Calculated properties

r²SCAN run on monoclinic As2 Ga2 In1 Sb1 (Cm, #8), V_Ga^0 center (next to 3 As and 1 Sb), 36-atom cell, from the pure elements finished: energy of formation = 3.23 eV
HSE06 run on tetragonal Al2 Ti1 V1 (I4/mmm, #139), Vac_Al^0 center, 36-atom cell, from the pure elements (remark: doubtful: it includes the strain energy of another functional's geometry) finished: energy of formation = 3.31 eV
HSE06 run on YAuBi2 (P4/mmm), neutral Au vacancy, 32-atom cell, from the pure elements (remark: doubtful: it includes the strain energy of another functional's geometry) finished: energy of formation = 0.46 eV
MS-PBEl run on tetragonal C1 Mg1 Sb1 Sc2 (P4/mmm, #123), Mg_Sc^0 center, 30-atom cell, from the pure elements (remark: doubtful: it includes the strain energy of another functional's geometry) finished: energy of formation = 0.83 eV